PET-OMat-S (machine-learned potential) gives MnFe2Ni [I4/mmm, No. 139] (+2% biaxial strain in the (001) plane) (remark: without LO-TO splitting) a highest zone-center phonon frequency of 260 cm⁻¹.
PET-OMat-S (machine-learned potential) gives MgCd3Rh4Ge2 [Cm] a transverse speed of sound in a polycrystal of 2.080 km/s and an elastic Debye temperature of 264.9 K.
HSE06 hybrid DFT predicts that MgZnO2 [P4/mmm] has a theoretical band gap of 3.32 eV. Measurements on Mg0.5Zn0.5O (alloy) find a band gap of 4.5 eV (film).
MACE-MPA-0 (machine-learned potential) gives Cd2Mg5Te7 [R3m, No. 160] a shear modulus (Hill average) of 11.69 GPa, a Young's modulus (Hill average) of 31.42 GPa, an elastic constant C11 of 52.86 GPa, an elastic constant C12 of 25.97 GPa, an elastic constant C13 of 22.13 GPa and an elastic constant C33 of 55.48 GPa.